the gas-phase oxidative addition RhH(CO)3 + HCl → RhH2Cl(CO)3 by PBE0-D3(BJ)//ωB97X-D3(BJ) (remark: the same calculation in ωB97M-V missed its lab check on activation energies) => Δ‡H at 298 K (singlet PES, referenced to separated reactants) 43.1 kJ mol⁻¹
CH$_2$CN adsorbed on the Co/Si-terminated CoSi(100) surface by rev-vdW-DF2 => adsorbate net charge from Bader charge analysis -0.45 e, adsorption-induced work function change at a coverage of one adsorbate per 1.17 nm² -0.09 eV, top harmonic vibrational frequency of the adsorbed species 3025 cm^-1
Ti(OiPr)4 adsorbed on TiN(111), with a full layer of NH in the places of the next N, coverage 0.68 per nm², intact by vdW-DF2 (remark: not checked against measurements; an idealized termination) => energy of adsorption, negative when adsorption is favorable -0.98 eV
Si (silicon) (#227), potassium interstitial at the extrinsic Frank partial, Burgers vector 1/3⟨111⟩, line along ⟨110⟩, fault plane (111), core structure: 5/7 ring, with every atom fourfold, one defect per 15.4 Å of line by HSE06 on r2SCAN geometries (remark: the same calculation in r2SCAN missed its lab check) => E$_b$ to the dislocation (E$_b$ > 0 attractive), E$_F$ − E$_{VBM}$ = 0.19 eV 2.61 eV, E$_b$ to the dislocation (E$_b$ > 0 attractive), E$_F$ − E$_{VBM}$ = 0.8 eV 2.99 eV
the product complex of the gas-phase reaction Al(CH3CH(CH3)O)(CH3)2 + Si(OH)2(OSiH3)2 → Al(OSi(OH)(OSiH3)2)(CH3)2 + CH3CH(CH3)OH, singlet; second reactant: a molecular model of a geminal silanol; surface modeled: silica by ωB97X-D3(BJ) => molar entropy at 298 K and 1 bar referenced to the isolated reactants -232.9 J/(mol K), sum of Hirshfeld charges on the atoms of the first reactant 0.13 e
gaseous ReO2Cl2, name: dichlorodioxorhenium by binary-encounter-Bethe (BEB) theory on Hartree-Fock orbitals with an ωB97M-V threshold (remark: not checked against measurements; its ionization threshold is unsure; Hartree-Fock's electronic state may differ from DFT's) => Maxwellian-averaged ionization rate coefficient at an electron temperature of 2 eV 1.3e-16 m³/s, Maxwellian-averaged ionization rate coefficient at an electron temperature of 3 eV 1.3e-15 m³/s, Maxwellian-averaged ionization rate coefficient at an electron temperature of 5 eV 1.1e-14 m³/s, Maxwellian-averaged ionization rate coefficient at an electron temperature of 10 eV 6.7e-14 m³/s
low-density amorphous InGaZnO$_4$ (5.24 g/cm³), In atom (neighbours O at 2.06, 2.11, 2.11, 2.17 and 2.36 Å; nearest metal Zn at 3.01 Å), defect-free, quenched sample 3 by r2SCAN meta-GGA (remark: not checked against measurements; a learned potential made the glass) => initial-state In 1s core-level shift (CLS) from the mean In binding energy in the defect-free film -0.17 eV
gas-phase insertion reaction of SiCl$_2$ with HfI$_4$ giving Hf(SiCl$_2$I)I$_3$ by collision-limit rate theory on ωB97M-V//ωB97X-D3(BJ) (remark: this method missed its lab check on rates; no saddle was found, and the real rate may be far lower; may be far slower at low pressure; the bond is only partly broken in the product) => log10 of an upper limit on the rate constant (cm³ molecule⁻¹ s⁻¹) at 100 °C in the high-pressure limit -9.6, log10 of an upper limit on the rate constant (cm³ molecule⁻¹ s⁻¹) at 200 °C in the high-pressure limit -9.7, log10 of an upper limit on the rate constant (cm³ molecule⁻¹ s⁻¹) at 300 °C in the high-pressure limit -10.2, log10 of an upper limit on the rate constant (cm³ molecule⁻¹ s⁻¹) at 400 °C in the high-pressure limit -10.7